Crystal & Case & Theory & Remark & Initial-state Zn 1s binding-energy shift (relative to its element's mean in the defect-free film) [eV] & Initial-state Zn 1s binding-energy shift (relative to the same atom without the defect) [eV] \\
\hline
amorphous InGaZnO4 (cooled at 270 K/ps) & Zn atom (bonded to 4 O and 1 H; to 6 O without the defect; 1.80 Å from the defect) at interstitial H (charge -1; as H on metal; nearest metals Ga at 1.8 Å, Zn at 1.8 Å, Zn at 2.0 Å, Ga at 2.7 Å and In at 3.5 Å) & DFT (r2SCAN) & not checked against measurements; a learned potential made the glass; usually not the lowest form at this charge; without the cell's charged background, about 0.2 eV higher per unit of positive charge; with the core hole its sign may differ & 0.06 & 0.24 \\